Calculated properties

otherwise adsorbate-free Si(001)-2×1 at −1.5% in-plane strain, reaction SiH3* → SiH2* + H* (decomposition of an adsorbed fragment; the group's H moves to a surface Si atom that is three or more bonds from its site, and its Si atom bonds to a surface Si atom that is two bonds from its site) at the two atoms of one dimer (Si-SiH3 and Si-H), slab model with a 2.29 nm² lateral cell by r2SCAN+rVV10 (remark: a bare dimer is flat rather than buckled in some state) => ΔE_ZPE of the reaction 0.02 eV